Simulation summary

RPBE-D3//r²SCAN+rVV10 predicts that AlMe2Cl adsorbed on bare anatase TiO2(101) (undissociated, 0.86 molecules/nm²) (remark: not checked against measurements; counts from the monomer, though the vapour can be largely dimers) has an E_ads (negative for stable adsorption) of -1.80 eV.

r²SCAN predicts that a free-standing (100) slab, 0.43 nm thick, of dimolybdenum nitride (Mo₂N) (space group I4₁/amd, tetragonal) (2-layer slab at 300 K, current in the [010] direction) (remark: not checked against measurements) has a conductance per unit width in the ballistic limit of 6.68 G₀/nm, a specific ballistic conductance G_b/A of 1.22 ×10¹⁵ S/m², an area-normalized ballistic conductance relative to bulk of 1.32 and a σ/σ_bulk (same constant τ) of 1.19.